Computed values

We ran PBEsol+SOC on Ni₃In₂ in P-3m1 (with the lattice vectors of Au₃In₂) and found that its average DOS within approximately ±0.2 eV of the Fermi level is 1.263 states/eV per atom, its maximum local spin moment is 0.425 μB and its maximum on-site orbital magnetic moment (absolute value) is 0.086 μB.
When AgAuSnO₂ in C2/c is calculated with PBE0, the computed VBM–CBM gap is 2.13 eV.
We ran GGA-PBEsol on V₆RuPd in Pm-3 and found that its atomic volume is 13.2 Å³/atom.
When Pt₄S₅Te₃ in Pm is calculated with MS-PBEl, the average DOS within approximately ±0.4 eV of the Fermi level is 0.241 states/eV per atom.
We ran HSE06 hybrid DFT on Sc₄P₃S in Cmmm (ε_biax = -1.6% in the (100) plane) and found that its computed VBM–CBM gap is 0.00 eV.
We ran r2SCAN+D3(BJ) on C₂H₆Zn in P2₁/c (at 6 GPa) (remark: without LO-TO splitting) and found that its highest optical phonon frequency at Γ is 3178 cm⁻¹.
We ran vdW-DF2 on Cd₆SSeTe₄ in Cm and found that its speed of sound (shear waves, polycrystal) is 1.274 km/s and its Debye characteristic temperature from elastic data is 127.5 K.
When PtSi₄ in Ccce (at 7.5 GPa) is calculated with HSE06 hybrid DFT, the computed VBM–CBM gap is 0.00 eV.
We ran PBEsol+DMFT on Ca₄Co₃Ir₃Pb₂ in R-3m (ε_biax = +3% in the (0001) plane) and found that its computed VBM–CBM gap is 0.00 eV.
We ran GGA-PBEsol on FeRh₃Ni₃ in I4mm and found that its net magnetization is 0.60 μB per atom.
When W2Ir3Co3 in Pm is calculated with PET-OMat-S (machine-learned potential) (remark: without LO-TO splitting), the highest optical phonon frequency at Γ is 246 cm⁻¹.
We ran r2SCAN+SOC on Ca₂Pt₂In in Immm and found that its average DOS within approximately ±0.2 eV of the Fermi level is 0.429 states/eV per atom.
When Hg₂CdTe₃ in I4/mmm is calculated with DFT-LDA (remark: doubtful: it includes the strain energy of another functional's geometry), the ΔEf is -0.11 eV per atom.
When Sc₂In₂GaN₅ in R3m (at 20 GPa) is calculated with GGA-PBEsol, the atomic volume is 10.5 Å³/atom.
We ran LAK on In₃AlP₂As₂ in P3m1 and found that its ΔEf is -0.46 eV per atom.
When Hg₃ZnS₂Se₂ in Cmm2 (under uniaxial strain of -3% in the [100] direction, other dimensions fixed) is calculated with mBEEF (remark: doubtful: the gap is so narrow that the bands may be crossed or inverted), the computed smallest direct gap is 0.114 eV.